| crystal | symmetry | functional | pressure dependence ∂ν$_{i}$/∂P of the highest-frequency vibration [cm-1/GPa] | Grüneisen parameter of the highest-frequency mode | γ$_{min}$ for phonon modes with ω ≥ 50 cm-1 | B$_{0}$ [GPa] |
|---|---|---|---|---|---|---|
| B2 MnNi | Pm-3m | r2SCAN | 2.8 | 1.61 | 1.61 | 151 |
| orthorhombic ordered Sn$_{0.25}$Ge$_{0.75}$O$_{2}$ | Immm | r2SCAN | 5.7 | 1.52 | -3.5 | 228 |
| orthorhombic Rh$_{3}$Te$_{2}$ (rhodium telluride) | Cmcm | r2SCAN | 3.3 | 2.45 | 1.7 | 159 |
| hexagonal Mg$_{15}$Si (magnesium silicide) | P$\bar{6}$m2 | r2SCAN | 10.0 | 1.50 | 1.2 | 42 |